When NaInGe₂Cl₈ [P-1, No. 2] is calculated with HSE, the calculated band gap energy Eg of the free-standing monolayer is 4.34 eV. When the (10-1) surface of YP3O9 [P21/m] (ending in 2 O over 2 O) is calculated with r²SCAN, the surface relaxation Δz of the outer O atoms (relative to the slab center, outward positive) is 0.18 angstrom. When C₂₀H₂₆CoF₈N₄O₁₀(100) surface [P-1, No. 2] (H termination above H (out of OH), C, CH, a half-occupied layer of H, N, C (out of CH₂), N (out of CN), H, a half-occupied layer of C₄H₄, C (out of CN), 2 H (out of CH₂), a half-occupied layer of H, H, 2 H, O (out of OH), 2 O and F, from the bulk band edges) is calculated with r²SCAN+rVV10, the ionization energy is 3.48 eV. We ran r²SCAN on LaNi₂Ge₂(103) surface [I4/mmm, No. 139] (Ni termination above Ge) and found that its surface relaxation Δz of the outer Ni atoms (relative to the slab center, outward positive) is -0.51 angstrom.